GGA-PBE predicts that the (11-20) surface plane of KNaGe7 (potassium sodium germanide) (P3m1, #156) (film 12.6 angstroms in thickness) has a work function Φ of 2.66 eV.
DFT-LDA predicts that the (11-20) surface plane of tantalum nitride (P-6m2, #187) (film 4.4 angstroms in thickness) has a work function Φ of 4.37 eV. In the lab, TaN (phase not stated) shows a work function of 4.3 eV (film, approximate, gate metal).
GGA-PBE gives the (111) surface of Au (Im-3m) (4.8 Å film) a work function Φ of 5.56 eV. As measured, Au (Fm-3m) has a work function of 5.3 eV (single crystal, (111) face).
PBE+D3(BJ) gives a sheet of MoSeTe (P63mc) (5 layers) (remark: doubtful) a work function Φ of 5.39 eV.
GGA-PBEsol predicts that the (101) surface plane of titanium diantimonide (I4/mcm, #140) (film 6.5 angstroms in thickness) has a work function Φ of 4.38 eV.
r²SCAN+SOC gives the (100) surface plane of beta-tin-type indium antimonide (I-4m2, #119) (film 14.5 angstroms in thickness) a work function Φ of 4.35 eV. When InSb (zinc blende, F-43m) is measured, the work function is 4.77 eV.
r²SCAN+D3(BJ) gives the (010) surface of ZrWGe2Si2 (Amm2) (7.1 Å film) a work function Φ of 4.02 eV.
GGA-PBEsol gives the (11-20) surface plane of C1 Si9 (R3m, #160) (film 7.4 angstroms in thickness) a work function Φ of 5.01 eV.
r²SCAN gives the (11-20) surface plane of GaAl2N3 (gallium aluminum nitride) (P-3m1, #164) (film 4.4 angstroms in thickness) a work function Φ of 4.55 eV.
GGA-PBEsol predicts that the (11-20) surface plane of ZrTiC2 (zirconium titanium carbide) (R-3m, #166) (film 4.8 angstroms in thickness) has a work function Φ of 3.70 eV.
GGA-PBE predicts that an isolated sheet of ScNbSe6 (scandium niobium selenide) (remark: doubtful) has a work function Φ of 5.43 eV.
GGA-PBEsol predicts that the (11-20) surface of AgSbTe2 (R-3m) (6.4 Å film) has a work function Φ of 4.61 eV.
DFT-LDA predicts that the (111) surface of Ni (Fm-3m) (17.8 Å film) has a work function Φ of 5.50 eV. In experiments on it, the work function is 5.42 eV ((111) face, photoemission).
WC predicts that the (001) surface plane of FeB-type titanium monosilicide (Pnma, #62) (film 7.4 angstroms in thickness) has a work function Φ of 3.82 eV.
RPBE predicts that the (110) surface of MnFePdSi (F-43m) (8.2 Å film) has a work function Φ of 4.27 eV.
RPBE predicts that a (10-10)-cut slab of diniobium carbide (ca. 8 Å thick, outermost niobium exchanged for vanadium) has a work function Φ of 3.27 eV.
revPBE predicts that the (010) surface of Sb4Se3Te3 (C2/m) (6.2 Å film) has a work function Φ of 4.79 eV.
RPBE predicts that the (10-10) surface of Hf2CrN3 (P-3m1) (11.0 Å film) has a work function Φ of 3.23 eV.
RPBE gives the (111) surface plane of intermetallic Cu3Pt (Pm-3m, #221) (film 6.5 angstroms in thickness) a work function Φ of 4.91 eV.
WC gives a (101)-cut slab of titanium hydride (ca. 8 Å thick, outermost hydrogen exchanged for chlorine) a work function Φ of 3.85 eV.
rev-vdW-DF2 gives the (11-20) surface plane of CuTiO2 (copper titanium oxide) (R-3m, #166) (film 8.7 angstroms in thickness) a work function Φ of 3.60 eV.
optB86b-vdW predicts that the (100) surface plane of Ge2 Mo1 Si2 W1 (C2/m, #12) (film 8.0 angstroms in thickness) has a work function Φ of 4.61 eV.
DFT-LDA gives a sheet of SnSeTe (P3m1) (4 layers) (remark: doubtful) a work function Φ of 5.27 eV.
r²SCAN gives a P_Se center in a sheet of Nb1 S1 Se1 (8.33% P doping) (remark: doubtful) a work function Φ of 6.05 eV.